Within r2SCAN+rVV10+SOC, substitutional lead on the bismuth site (Pb_Bi) in monoclinic Ti₄MoBi [#12] (1-in-6 replacement) is found to have an electronic density of states near the Fermi level (within about 0.4 eV) of 0.780 states/eV per atom.
A neutral Pd vacancy (next to 4 Nb and 8 Pd) in CaNbPd6 [P4/mmm] (32-atom cell) was studied in OFR2 (remark: doubtful), where its electronic density of states near the Fermi level (within about 0.4 eV) equals 0.376 states/eV per atom.
Cd substituting for Sn in Mn3Sn [P63/mmc] (1 in 6) was studied in AM05, where its electronic density of states near the Fermi level (within about 0.4 eV) equals 1.418 states/eV per atom, its spin polarization near EF equals 37.83 %, its total magnetic moment per cell equals 28.04 μ_B and its max. atomic spin moment ms equals 1.610 μ_B.
A neutral Mg-on-Pt antisite (site 3 of 5) in Mg3Pt12Ge [P4/mmm] (32-atom cell) was studied in DFT-PBEsol, where its electronic density of states near the Fermi level (within about 0.4 eV) equals 0.629 states/eV per atom.
tetragonal La₂Rh₄Ga₃Al [#115] was studied in hybrid DFT (HSE06), where its electronic density of states near the Fermi level (within about 0.4 eV) equals 0.426 states/eV per atom.
Within r2SCAN+rVV10, Ni substituting for Ir in TaIrCo6 [P4/mmm] (1 in 4) is found to have an electronic density of states near the Fermi level (within about 0.4 eV) of 0.819 states/eV per atom, a spin polarization near EF of -57.05 %, a total magnetic moment per cell of 35.11 μ_B and a max. atomic spin moment ms of 1.824 μ_B.
Substitutional zirconium on the scandium site (Zr_Sc) (site 2 of 2) in hexagonal LaYSc₆ [#187] (Zr doping level: 8.33%) was studied in hybrid DFT (HSE06), where its electronic density of states near the Fermi level (within about 0.4 eV) equals 1.272 states/eV per atom.
Within DFT-PBEsol, cubic Ni₂GeS₄ [#227] is found to have an electronic density of states near the Fermi level (within about 0.4 eV) of 0.652 states/eV per atom.